Calculated properties

Within r2SCAN+rVV10, the (10-11) surface plane of NiCu [R-3m] (8.5 Å thick) is found to have a magnetic moment of 0.35 μB per atom.

Within EV93, the (010) surface plane of M'-type DyTaO4 (5.4 Å thick) (remark: not the ground state) is found to have a magnetic moment of 0.83 μB per atom.

Within HISS, a 2D sheet of PtV2Te6 [C2/m] (number of layers: 2) is found to have a magnetic moment of 0.34 μB per atom.

Within r2SCAN+rVV10, Na2SrCoO4 [I-4] is found to have a magnetic moment of 0.38 μB per atom.

Within HISS, the (110) surface plane of K2MnHgCl6 [P-1] (7.2 Å thick) (remark: not the ground state) is found to have a magnetic moment of 0.50 μB per atom.

Within MS-B86bl, a (001)-oriented film of Fe4Co3 (~10 Å slab cut parallel to the {100} planes of the cubic parent structure) is found to have a magnetic moment of 2.51 μB per atom.

A (11-20)-oriented film of GdPtP (slab thickness of about 10 Å) was studied in r²SCAN, where its magnetic moment equals 2.37 μB per atom.

Within GGA-PBEsol, the (10-10) surface plane of TiMn2O6 [P-31m] (16.5 Å thick) (remark: not the ground state) is found to have a magnetic moment of 0.67 μB per atom.

The (0001) surface plane of Fe [R-3m] (7.7 Å thick) was studied in AM05, where its magnetic moment equals 0.50 μB per atom.

The (10-11) surface plane of TiNi6Ge6 [P6/mmm] (3.8 Å thick) was studied in DFT-LDA, where its magnetic moment equals 0.00 μB per atom.

Within r2SCAN+rVV10, the (001) surface plane of CrBr2 [P4_2/mnm] (3.7 Å thick) is found to have a magnetic moment of 1.33 μB per atom.

Within HSE12, the (10-10) surface plane of MnHfSb2 [P-3m1] (6.9 Å thick) is found to have a magnetic moment of 1.07 μB per atom.

The (010) surface of Mn2ZrWO8 [Cmmm] (10.5 Å film) was studied in HISS (remark: not the ground state), where its magnetic moment equals 0.67 μB per atom.

The (110) surface plane of CrIrAl2 [Fm-3m] (8.5 Å thick) was studied in HSE, where its magnetic moment equals 0.90 μB per atom.

A 2D sheet of Li2OsCl6 [R-3] (number of layers: 2) was studied in HSE, where its magnetic moment equals 0.22 μB per atom.

A (101) film of V5W4Ru (about 9 Å thick ({510} on the underlying cubic axes), with Cr for the outermost V) was studied in DFT-LDA, where its magnetic moment equals 0.21 μB per atom.